r²SCAN ΔSCF on r²SCAN+rVV10 geometries gives a Ti atom (bonded to 4 F, and to 2 Si of the surface) of intact adsorbed TiF4 on bare, unpassivated (001) surface of the C54 polymorph of TiSi2 (adsorbate coverage of 0.64 per nm²) (remark: not checked against measurements; the thin slab distorts; the surface is metastable, as it has a lower form; less sure for a transition metal in a compound) a core-level Ti 2p3/2 binding-energy shift (relative to Ti bonded to 4 F in gaseous TiF4, after adding the adsorbate-free surface's work function) of -8.02 eV, an initial-state part of the Ti 2p3/2 shift (relative to Ti bonded to 4 F in gaseous TiF4, after adding the adsorbate-free surface's work function) of -2.50 eV and a final-state (screening) part of the Ti 2p3/2 shift (relative to Ti bonded to 4 F in gaseous TiF4, after adding the adsorbate-free surface's work function) of -5.52 eV.